reaction Mo(PhMe)2* → Mo(cyclo[C(CH2)CHCHCHCHCH])(PhMe)* + H* on Mo(110) precovered with 9.1 H per nm², A = 1.75 nm²
functional: harmonic transition-state theory on r2SCAN+rVV10//rev-vdW-DF2
remark: the same calculation in rev-vdW-DF2 missed its lab check on clean surfaces' barriers; may be too fast, as any rise to the separated fragments isn't counted
log10 k_f(200 °C) in s⁻¹: 11.7
log10 k_f(300 °C) in s⁻¹: 12.0
log10 k_f(400 °C) in s⁻¹: 12.1